Simulation summary

We ran DFT-r2SCAN on CdHgTe2 [P-4m2] (4 + 4 superlattice) and found that its average volume per atom is 35 Å3/atom.
We ran DFT-PBEsol on LuZrSbO6 [P312] and found that its softest optical mode frequency at q = 0 (negative if unstable) is 78.73 cm-1, its mean electronic dielectric constant ε∞ is 4.409, its orientationally averaged refractive index in the long-wavelength limit is 2.100 and its optical birefringence (extraordinary minus ordinary) is -0.203.
We ran DFT-HSE06 on Li2CdI4 [I-42m] and found that its E_f is -1.2 eV atom⁻¹.
We ran WC on Y2MgAl [P4/mmm] and found that its DOS near EF (about ±0.2 eV) is 0.684 states/eV per atom and its mean magnitude of the group velocity on the Fermi surface is 2.956 10⁵ m/s.
We ran DFT-HSE06 on Rb2PtH4 [I4/mmm] (at the lattice parameters of K2PtH4) and found that its calculated minimum direct energy gap is 3.933 eV.
We ran HISS on Cd2SnSiN4 [I-4] (at the lattice parameters of Zn2SnSiN4) and found that its calculated bandgap is 3.1 eV.
We ran LDA+U on dicesium plutonium hexachloride [P-3m1] (+2.4% biaxial strain in (11-20), no Poisson relaxation) and found that its net magnetization is 0.4 Bohr magnetons per atom.
We ran DFT-HSE06 on Mo2CrS2Se4 [P3m1] (remark: not the ground state; doubtful) and found that its calculated bandgap is 0.0 eV.